When tetragonal HfAu₂Zn (space group No. 123) is calculated with LDA (remark: doubtful: it includes the strain energy of another functional's geometry), the ΔE_f is -0.4 eV atom⁻¹.
We ran MACE-MPA-0+D3(BJ) (machine-learned potential) on orthorhombic ordered Sc₂Mo₀.₅W₀.₅N₄ (space group No. 22) and found that its ΔE_f is -1.2 eV atom⁻¹.
We ran MACE-MPA-0 (machine-learned potential) on hexagonal TiAuAl (space group No. 189) and found that its ΔE_f is -0.5 eV atom⁻¹.
When LiZn2InO4 (space group I-42m) is calculated with rMS-RPBEl, the ΔE_f is -1.4 eV atom⁻¹.
When Ga5PAs2Sb2 (space group Imm2) is calculated with SOGGA, the ΔE_f is -0.2 eV atom⁻¹.
We ran LDA on triclinic AuGaTe₂ (space group No. 1) (remark: doubtful: it includes the strain energy of another functional's geometry) and found that its ΔE_f is -0.1 eV atom⁻¹.
We ran HSE06 on tetragonal Al₄NiZn₃ (space group No. 123) (remark: doubtful: it includes the strain energy of another functional's geometry) and found that its ΔE_f is -0.1 eV atom⁻¹.
We ran PET-MAD-S 1.6 (machine-learned potential) on trigonal Ti₃TaIn₂C₂ (space group No. 156) and found that its ΔE_f is -0.8 eV atom⁻¹.
We ran HSE06 on monoclinic ordered Cd₀.₅Hg₀.₅Se₀.₂₅S₀.₂₅Te₀.₅ (space group No. 6) and found that its ΔE_f is -0.4 eV atom⁻¹.
We ran LDA on NbTi5C6 (space group P-3m1) (remark: doubtful: it includes the strain energy of another functional's geometry) and found that its ΔE_f is -0.9 eV atom⁻¹.
We ran PET-OMAD-S (machine-learned potential) on tetragonal Mg₃SnTe₄ (space group No. 121) and found that its ΔE_f is -0.6 eV atom⁻¹.
We ran r2SCAN+D3(BJ)-ATM on hexagonal LuCuO₂ (space group No. 194) and found that its ΔE_f is -2.6 eV atom⁻¹.